Computed values

CoTi in Pm-3m | r2SCAN (remark: run without spin, though r2SCAN and PBEsol would make the crystal ferromagnetic) | a: 2.954 Å [measured: a = 2.995 Å (CsCl type)]